DFT results

Q: What does DFT-HSE06 give for triclinic SrCaTeO<sub>5</sub> in #1?
A: The calculated band gap is 3.85 eV.

Q: What does PBEsol+U give for tetragonal Ba<sub>2</sub>UCuO<sub>6</sub> in #87?
A: The calculated band gap is 0.28 eV.

Task: estimate the DFT-PBEsol result for rhombohedral CdAlSbS in #160.
Answer: calculated band gap 0.18 eV

Task: estimate the DFT-HSE06 result for tetragonal Ba<sub>2</sub>Au<sub>5</sub>Sb<sub>2</sub>As in #115.
Answer: calculated band gap 0.00 eV

Q: What does DFT-HSE06 give for 2H delafossite CuAlO<sub>2</sub> (+2.4% uniaxial strain along [11-20])?
A: The calculated band gap is 3.46 eV.

Q: What does DFT (LDA) give for tetragonal Fe<sub>3</sub>GaAl<sub>2</sub> in #123?
A: The calculated band gap is 0.00 eV.

Task: estimate the HSE06+D3(BJ) result for orthorhombic C<sub>2</sub>N<sub>2</sub>O<sub>3</sub> in #62.
Answer: calculated band gap 4.30 eV

Task: estimate the DFT-HSE06 result for Cu3TaS3Te in R3m (-2% uniaxial strain along [1-100]).
Answer: calculated band gap 2.45 eV

Task: estimate the DFT-r2SCAN result for rhombohedral Ti<sub>3</sub>CrSi<sub>4</sub> in #166.
Answer: calculated band gap 0.00 eV

Task: estimate the WC result for SiGeO4 in I-4 (+1.8% shear strain between [100] and [001]).
Answer: calculated band gap 5.23 eV

Q: What does DFT-HSE06 give for orthorhombic Pb<sub>3</sub>CdSe<sub>4</sub> in #38 (on the lattice of Pb3CdS4)?
A: The calculated band gap is 0.39 eV.

Q: What does MVS give for cubic CoNi<sub>7</sub> in #225 (-1.5% biaxial strain in the (001) plane)?
A: The calculated band gap is 0.00 eV.

Q: What does HSE06+D3 give for HfSn3S6Se2 in P3m1 (+3% biaxial strain in the (10-10) plane)?
A: The calculated band gap is 1.07 eV.

Task: estimate the DFT-HSE06 result for orthorhombic V<sub>6</sub>MnCo in #65 (+1.5% biaxial strain in the (010) plane).
Answer: calculated band gap 0.00 eV

Q: What does DFT-r2SCAN give for rhombohedral InAl<sub>4</sub>N<sub>2</sub>P<sub>3</sub> in #160?
A: The calculated band gap is 0.24 eV.

Task: estimate the DFT-r2SCAN result for rhombohedral C<sub>6</sub>H<sub>12</sub>N<sub>3</sub>OP in #160.
Answer: calculated band gap 4.43 eV

Q: What does OFR2 give for tetragonal HfRhPtZn in #119?
A: The calculated band gap is 0.00 eV.

Task: estimate the DFT-r2SCAN result for monoclinic Au<sub>8</sub>Zn<sub>2</sub>Al in #12 (-3% biaxial strain in the (100) plane).
Answer: calculated band gap 0.00 eV

Task: estimate the optB86b-vdW result for monoclinic MnPtSe<sub>3</sub>S in #6 (spins up-up-down).
Answer: calculated band gap 0.00 eV

Q: What does HSEsol give for orthorhombic RbNaMgCdBi<sub>2</sub> in #25 (remark: doubtful: the gap is so narrow that the bands may be crossed or inverted)?
A: The calculated band gap is 0.14 eV.

Task: estimate the HSE12s result for EuMg5 in P6/mmm.
Answer: calculated band gap 0.00 eV

Task: estimate the DFT-HSE06 result for rhombohedral SnPAs<sub>2</sub> in #160.
Answer: calculated band gap 0.00 eV

Task: estimate the PBEsol+DMFT result for C6H18Cr2N12 in R-3 (+1.6% uniaxial strain along [1-100]).
Answer: calculated band gap 2.12 eV

Task: estimate the DD-r2SCANH result for CsPdO6Cl in P312.
Answer: calculated band gap 3.62 eV